With r²SCAN, we obtain for LiMgPdPb (space group F-43m) a bulk modulus K of 69 GPa.